* C4H7ONICl (space group P-1): HSE06 calculated lowest direct bandgap 3.90 eV, bandgap calculated with spin–orbit coupling (SOC) 3.80 eV, calculated direct gap E$_{g}$,dir with spin-orbit coupling included 3.81 eV
* C24H16N2 (space group P-1): HSE06 calculated lowest direct bandgap 2.24 eV, bandgap calculated with spin–orbit coupling (SOC) 2.24 eV
* CeScO$_{3}$Cl (space group C2/m): HSE06 calculated lowest direct bandgap 3.56 eV, bandgap calculated with spin–orbit coupling (SOC) 3.42 eV, calculated direct gap E$_{g}$,dir with spin-orbit coupling included 3.42 eV
* In$_{2}$VBr$_{6}$ (space group R3): HSE06 calculated lowest direct bandgap 2.68 eV
* Pu(PO$_{4}$)F (space group Pnma): r2SCAN+U calculated lowest direct bandgap 1.72 eV, bandgap calculated with spin–orbit coupling (SOC) 1.86 eV
* Ag$_{3}$ClF$_{3}$ (space group P-1): HSE06 calculated lowest direct bandgap 1.24 eV
* molybdenum dibromide dioxide (space group Cc): HSE06 calculated lowest direct bandgap 2.14 eV, bandgap calculated with spin–orbit coupling (SOC) 1.98 eV, calculated direct gap E$_{g}$,dir with spin-orbit coupling included 2.00 eV
* C$_{9}$H$_{6}$Cl$_{3}$NO (space group P2$_{1}$/c): r2SCAN+rVV10 calculated lowest direct bandgap 3.12 eV
* C$_{15}$H$_{19}$NO$_{5}$ (space group P-1): HSE06 calculated lowest direct bandgap 3.63 eV, bandgap calculated with spin–orbit coupling (SOC) 3.63 eV
* FrCm(SeO$_{4}$)$_{2}$ (space group P-3): r2SCAN calculated lowest direct bandgap 3.97 eV, bandgap calculated with spin–orbit coupling (SOC) 3.43 eV
* TlLaSeS (space group R3m): HSE06 calculated lowest direct bandgap 2.92 eV, bandgap calculated with spin–orbit coupling (SOC) 2.33 eV, calculated direct gap E$_{g}$,dir with spin-orbit coupling included 2.75 eV
* CuMgFeF$_{6}$ (space group P4$_{2}$nm): r2SCAN+U calculated lowest direct bandgap 0.36 eV